Simulation summary

We ran ωB97M-V/SMD//B3LYP-D4 on the first intermediate in the aqueous cleavage of the Ge-O bond of Ge(OH)F2-OSiH3 (a cluster model of SiGe's oxide) by OH⁻ (3 further explicit waters, etchant at 1 mol/L, associative path; at this point: adduct) and found that its Ge-O WBO (bond to leaving group) is 0.69, its charge of the central Ge in Knizia's intrinsic atomic orbital scheme is 1.76 e and its partial charge on the leaving oxygen from intrinsic atomic orbital analysis is -0.99 e. When the third transition state in the aqueous cleavage of the Ge-O bond of Ge(OH)3-OSiH3 (a cluster model of SiGe's oxide) by acid hydrolysis with H3O⁺ (1 further explicit water, etchant at 1 mol/L, associative path; at this point: Ge-O breaks and H transfer) is calculated with ωB97M-V/SMD//B3LYP-D4, the Ge-O WBO (bond to leaving group) is 0.08, the charge of the central Ge in Knizia's intrinsic atomic orbital scheme is 1.80 e and the partial charge on the leaving oxygen from intrinsic atomic orbital analysis is -0.87 e. When the intermediate in the aqueous cleavage of the Ge-O bond of Ge(GeH3)2(OH)-OGeH3 (a cluster model of germanium's native oxide) by HF (3 further explicit waters, etchant at 1 mol/L, associative path; at this point: adduct) is calculated with ωB97M-V/SMD//B3LYP-D4, the Ge-O WBO (bond to leaving group) is 0.18, the charge of the central Ge in Knizia's intrinsic atomic orbital scheme is 0.94 e, the partial charge on the leaving oxygen from intrinsic atomic orbital analysis is -0.84 e and the Wiberg bond index (WBI) for the new Ge-F bond is 0.49. When the fourth transition state in the aqueous cleavage of the Ge-O bond of GeF3-OSi(OH)3 (a cluster model of a silicate of Ge) by HF with H3O⁺ (3 further explicit waters, etchant at 1 mol/L, its parts already together, associative path; at this point: H transfer) is calculated with ωB97M-V/SMD//B3LYP-D4, the Ge-O WBO (bond to leaving group) is 0.38, the charge of the central Ge in Knizia's intrinsic atomic orbital scheme is 1.87 e and the partial charge on the leaving oxygen from intrinsic atomic orbital analysis is -0.82 e.